monoclinic Ag1 Ga2 Mg6 in C2/m, no. 12 by r²SCAN → L* (CIELAB colour) 93, CIELAB a* -1, CIELAB b* -1, CIELAB chroma C* 2
cubic Al2 C1 Cu1 Ta3 in Fd-3m, no. 227 by r²SCAN → mean Bader atomic volume of tantalum 15.3 Å^3, mean Bader atomic volume of copper 19.9 Å^3, mean Bader atomic volume of aluminum 11.0 Å^3, mean Bader atomic volume of carbon 11.0 Å^3
rhombohedral Dy1 Li1 Se2 in R-3m, no. 166 by r²SCAN → effective hole mass parallel to the ab plane 1.9 m₀, c-axis hole effective mass 0.35 m₀
Sc4Pt2AgAu in R-3m by r²SCAN → mean Bader effective charge Q_B of Sc 1.65 e, mean Bader effective charge Q_B of Pt -2.02 e, mean Bader effective charge Q_B of Ag -0.98 e, mean Bader effective charge Q_B of Au -1.58 e
orthorhombic F5 Fe1 Ga1 in Immm, no. 71 by HSE → calculated minimum vertical gap between the valence and conduction bands 3.78 eV
tetragonal Au1 Ge4 La2 Rh3 in P-4m2, no. 115 by r²SCAN → ρλ along the worst axis 39.6 ×10⁻¹⁶ Ω m²
tetragonal Ba1 F1 Ga1 Sb1 in P4/nmm, no. 129 by r2SCAN+rVV10 → cell volume per atom 24.3 Å³ per atom
TiVO3 in R-3 by r2SCAN+U → first-order pressure coefficient of the electronic gap -11.7 meV/GPa, calculated volumetric deformation potential of the energy gap 2.21 eV, calculated direct-gap volume deformation potential a_V 1.75 eV, logarithmic derivative of the magnetic moment with respect to volume 0.58, bulk modulus of elasticity 189 GPa
CeAgVO5 in C2/c by r²SCAN → cell volume per atom 16.6 Å³ per atom
CaAgIn3 in I4mm by r²SCAN → mean Bader effective charge Q_B of Ca 1.43 e, mean Bader effective charge Q_B of Ag -0.81 e, mean Bader effective charge Q_B of In -0.21 e
triclinic Ge7 Si25 in P1, no. 1 by r²SCAN → minimum Si–Si interatomic distance 2.35 angstrom, nearest-neighbour bond length d(Ge–Si) 2.38 angstrom
tetragonal Au1 Ba1 In1 Mg2 in I4mm, no. 107 by r²SCAN → unscreened free-carrier plasma energy ħω_p 4.84 eV, unscreened plasma energy (minimum over polarisation directions) 4.61 eV, lowest plasmon energy 9.63 eV, plasmonic FOM (−Re ε/Im ε) at 633 nm 0.51, percentage of solar radiation absorbed by an opaque slab 33 %, daylight transmission at 10 nm thickness 32 %
tetragonal spinel CuRh2O4 by r²SCAN → unscreened free-carrier plasma energy ħω_p 1.16 eV, unscreened plasma energy (minimum over polarisation directions) 0.93 eV, lowest plasmon energy 8.76 eV, percentage of solar radiation absorbed by an opaque slab 71 %, daylight transmission at 10 nm thickness 52 %, width of the hyperbolic region 0.00 eV
orthorhombic Ba1 O6 Ti4 in Pmm2, no. 25 by r2SCAN+U → mean Bader effective charge Q_B of Ba 1.59 e, mean Bader effective charge Q_B of Ti 1.62 e, mean Bader effective charge Q_B of O -1.35 e
tetragonal Al1 Au1 Sc2 in P4/mmm, no. 123 by r²SCAN → L* (CIELAB colour) 78, CIELAB a* 2, CIELAB b* 6, CIELAB chroma C* 7
hexagonal Ca5 Pb3 in P6_3mc, no. 186 by r²SCAN → mean Bader atomic volume of calcium 17.5 Å^3, mean Bader atomic volume of lead 59.6 Å^3
orthorhombic C4H6FeO6 in P2_12_12_1, no. 19 by r2SCAN+U+rVV10 → zz component of the Fe electric-field-gradient tensor in its principal axis system 18.4 ×10²¹ V/m², η_Q(Fe) 0.28
Y5ScS6 in C2/m by r²SCAN → stiffness coefficient c46 37.0 GPa
Ba2ScCmO6 in Fm-3m by r²SCAN → DOS at the Fermi level 0.25 per eV per atom
BaTeSe3 in P21/c by r2SCAN+rVV10 → minimum Se–Se interatomic distance 2.40 angstrom, nearest-neighbour bond length d(Te–Se) 2.58 angstrom, nearest-neighbour bond length d(Ba–Se) 3.29 angstrom
tetragonal Co1 Nd1 Sb2 in P4/nmm, no. 129 by r²SCAN (remark: 4f levels left out) → calculated E_gap with SO coupling 0.00 eV
triclinic C18H18FNO in P-1, no. 2 by HSE → calculated minimum vertical gap between the valence and conduction bands 4.14 eV, calculated E_gap with SO coupling 4.11 eV
monoclinic C2 O1 S3 Sc6 in C2/m, no. 12 by r²SCAN → DOS at the Fermi level 0.30 per eV per atom
orthorhombic La1 Ru1 Y2 in Cmcm, no. 63 by r²SCAN → La 5d partial density of states at the Fermi level per eV per La atom 1.05, La 4f partial density of states at the Fermi level per eV per La atom 0.10, Y 4d partial density of states at the Fermi level per eV per Y atom 0.90, Ru 4d partial density of states at the Fermi level per eV per Ru atom 0.33
Sr2In3 in Fdd2 by r²SCAN → zz component of the Sr electric-field-gradient tensor in its principal axis system -0.77 ×10²¹ V/m², η_Q(Sr) 0.85, Sr quadrupolar coupling magnitude 5.68 MHz, highest pure quadrupole resonance frequency of strontium 0.889 MHz
orthorhombic At2 Br1 Zr1 in Cmcm, no. 63 by r2SCAN+rVV10 → ρλ along the worst axis 295 ×10⁻¹⁶ Ω m²
orthorhombic Cr1 W1 Zr1 in Imma, no. 74 by r²SCAN → net magnetic moment μ 0.00 μB per atom
tetragonal C1 Co2 Mg1 Ni1 in P4/mmm, no. 123 by r²SCAN → unscreened free-carrier plasma energy ħω_p 1.57 eV, unscreened plasma energy (minimum over polarisation directions) 1.48 eV, lowest plasmon energy 16.43 eV, plasmonic FOM (−Re ε/Im ε) at 633 nm 0.20, percentage of solar radiation absorbed by an opaque slab 45 %, daylight transmission at 10 nm thickness 28 %
orthorhombic Ca2 Pd1 Rh1 Sn4 in Amm2, no. 38 by r²SCAN (remark: metallic, and in good metals electrons carry most of the heat) → K/μ 2.14, P-wave velocity V_P 4.01 km s⁻¹, shear-wave speed c_s 2.15 km s⁻¹, average sound velocity 2.40 km s⁻¹, T_Debye 253 K, minimum lattice contribution to the thermal conductivity 0.58 W/(m K)
tetragonal Pd1 Sr1 Zn6 in P4/mmm, no. 123 by r²SCAN → mean Bader atomic volume of strontium 19.3 Å^3, mean Bader atomic volume of palladium 20.6 Å^3, mean Bader atomic volume of zinc 18.5 Å^3
KBaVS4 in P21/m by r2SCAN with spin–orbit coupling → valence-band spin splitting Δ_v 0.00 meV, spin-splitting parameter α of the valence band 0.00 eV Å, conduction-band spin splitting Δ_c 0.00 meV, coefficient α of the linear-in-k spin splitting in the conduction band 0.00 eV Å
cubic Ca1 O12 Pu3 Rb4 in Im-3m, no. 229 by r2SCAN shifted to the HSE06 gap → n(0) 2.27, optical dielectric constant 5.17, optical constant n at 589 nm 2.83, photon energy at which the direct absorption coefficient reaches 1 μm⁻¹ 2.24 eV, calculated absorption onset relative to the band gap 0.22 eV, photon energy at which the direct absorption coefficient reaches 10 μm⁻¹ 2.26 eV